Calculated properties

[r2SCAN+U] MgNi2O3 (magnesium nickel oxide) in Immm, absolute temperature 600 K: force from third-order IFCs as % of that from second-order IFCs at classical thermal displacements = 23, percentage contribution of four-phonon processes to the scattering of heat-carrying phonons = 13, Wigner coherence term as a percentage of total κL = 3
[HSE06+SOC] AgInTeS in Cc: undoped Seebeck coefficient α at 600 K (scattering rate ∝ DOS) = -920 uV/K, undoped Seebeck coefficient α at 900 K (scattering rate ∝ DOS) = -613 uV/K
[r2SCAN+SOC] MgZrN2 (magnesium zirconium nitride) in I41/amd, hole carriers (remark: The undoped crystal's own electrons and holes change the coefficient by 10 μV/K or more up to 10¹⁸ per cm³ at 900 K, and the second set's often at heavier doping and lower temperature too. Those values hang on the gap, and on giving electrons and holes the same relaxation time. r2SCAN usually makes a gap too narrow. HSE06 gives these bands a gap of 1.57 eV): max. power factor/τ (T = 300 K) = 11 ×10¹⁰ W/(m K² s), max. power factor/τ (T = 600 K) = 37 ×10¹⁰ W/(m K² s), max. power factor/τ (T = 900 K) = 75 ×10¹⁰ W/(m K² s)
[r2SCAN+SOC] intermetallic Zr2Pd2InBi in I-42d, mobile electrons (remark: The undoped crystal's own electrons and holes change the coefficient by 10 μV/K or more up to 10¹⁹ per cm³ at 600 K and up to 10²⁰ at 900 K, and the second set's often at heavier doping and lower temperature too. Those values hang on the gap, and on giving electrons and holes the same relaxation time. HSE06 gives these bands a gap of 0.56 eV): max. power factor/τ (T = 300 K) = 14 ×10¹⁰ W/(m K² s), max. power factor/τ (T = 600 K) = 32 ×10¹⁰ W/(m K² s), max. power factor/τ (T = 900 K) = 51 ×10¹⁰ W/(m K² s)
[r2SCAN+rVV10] Cs3Lu2Cl9 in R-3c: one-dimensional rms displacement of Cs atoms at 0 K = 0.051 Å, one-dimensional rms displacement of Lu atoms at 0 K = 0.039 Å, one-dimensional rms displacement of Cl atoms at 0 K = 0.064 Å
[HSE06] hafnium trisulphide in P21/m, S 2p3/2 level: electron binding energy with the valence band edge Ev taken as zero = 160.77 eV
[r2SCAN] D019 WIr3, absolute temperature 300 K: median MFP of heat-carrying phonons = 38 nm, v_median of heat-carrying phonons = 1.6 km/s, median τ of heat-carrying phonons = 25 ps
[r2SCAN] phenakite-type lithium selenate: one-dimensional rms displacement of Li atoms at 0 K = 0.083 Å, one-dimensional rms displacement of Se atoms at 0 K = 0.039 Å, one-dimensional rms displacement of O atoms at 0 K = 0.065 Å